crystal, symmetry, system, method, remark, isotropic ¹⁹⁷Au hyperfine coupling a [MHz], axial ¹⁹⁷Au hyperfine coupling b (A∥ = a + 2b) [MHz]
diamond cubic Si, Fd-3m, "Au on Si's site next to Sn on Si's site, charge +1, spin 1, about C3v symmetry, nucleus: Au with 3 Si at 2.42 Å and 1 Sn at 2.70 Å, part of the defect and with the most spin", r²SCAN on HSE06 geometries, "transition-metal guests' couplings missed their lab check; the ground state is unsure; the orbital term is left out, and may be large", -36.6, -9.61
wurtzite gallium mononitride, #186, "Au-for-Ga substitution, charge -1, spin 1/2, about C3v symmetry, nucleus: Au with 4 N at 2.15 to 2.22 Å, part of the defect and with the most spin", DFT-HSE06, "transition-metal guests' couplings missed their lab check; the orbital term is left out, and may be large", -116, 26.6